DFT results

Compound & Symmetry & System & Theory & Remark & Result \\
\hline
rhombohedral Pt3Se4 & R-3m & - & Boltzmann equation in r2SCAN+D4 & without scattering by electrons; metallic, and in good metals electrons carry most of the heat; the lattice part leaves out scattering by electrons, so may be too high & κl,avg (300 K, phonon BTE, r2SCAN) 18.73 W/(m K); lattice thermal conductivity along the least conductive direction at room temperature (BTE, r2SCAN) 1.80 W/(m K); r2SCAN+rVV10 anisotropy ratio (max/min) of the lattice thermal conductivity at room temperature 15.1 \\
tetragonal MgZn4Te5 & I-4 & temperature: 300 & Boltzmann equation in r2SCAN+rVV10 & - & κl,avg (300 K, phonon BTE, r2SCAN) 14.27 W/(m K); lattice thermal conductivity along the least conductive direction at room temperature (dispersion-corrected r2SCAN) 13.67 W/(m K); r2SCAN+rVV10 anisotropy ratio (max/min) of the lattice thermal conductivity at room temperature 1.07; r2SCAN+vdW average phonon linewidth-to-frequency ratio at room temperature 1.1 %; coherence fraction κC/(κP + κC) at room temperature from r2SCAN BTE calculations 0.85 % \\
orthorhombic MgBe2Te3 & Cmc21 & temperature: 300 & Boltzmann equation in r2SCAN & - & κl,avg (300 K, phonon BTE, r2SCAN) 17.07 W/(m K); minimum over directions of the r2SCAN lattice thermal conductivity (LTC) at room temperature 15.6 W/(m K); κph anisotropy ratio (max/min, 300 K, r2SCAN-BTE) 1.18; ⟨Γ/ω⟩ (phonon BTE, r2SCAN, 300 K) 0.56 %; coherence fraction κC/(κP + κC) at room temperature from r2SCAN BTE calculations 0.47 % \\
α-Na2Si2O5 & - & temperature: 300 & Boltzmann equation in r2SCAN & - & κl,avg (300 K, phonon BTE, r2SCAN) 2.71 W/(m K); minimum over directions of the r2SCAN lattice thermal conductivity (LTC) at room temperature 2.52 W/(m K); r2SCAN anisotropy ratio (max/min) of the lattice thermal conductivity κL at room temperature 1.19; mean fractional phonon linewidth ⟨Γ/ω⟩ at room temperature from r²SCAN 4.3 %; coherence fraction κC/(κP + κC) at room temperature from r2SCAN BTE calculations 24.10 % \\
monoclinic Cd3Se2S & Cc & - & Boltzmann equation in r2SCAN & - & κl,avg (300 K, phonon BTE, r2SCAN) 6.70 W/(m K); lattice thermal conductivity along the least conductive direction at room temperature (BTE, r2SCAN) 6.29 W/(m K); κph anisotropy ratio (max/min, 300 K, r2SCAN-BTE) 1.12; ⟨Γ/ω⟩ (phonon BTE, r2SCAN, 300 K) 2.54 % \\
tetragonal Zn3BeTe4 & I-42m & temperature: 300, grain: 50 & Boltzmann equation in r2SCAN & - & κl,avg (300 K, phonon BTE, r2SCAN) 14.46 W/(m K); lattice thermal conductivity along the least conductive direction at room temperature (BTE, r2SCAN) 13.59 W/(m K); κph anisotropy ratio (max/min, 300 K, r2SCAN-BTE) 1.10; ⟨Γ/ω⟩ (phonon BTE, r2SCAN, 300 K) 0.69 %; coherence fraction κC/(κP + κC) at room temperature from r2SCAN BTE calculations 0.64 %; r²SCAN κl,avg at room temperature and grain size d = 50 nm 3.9 W/(m K) \\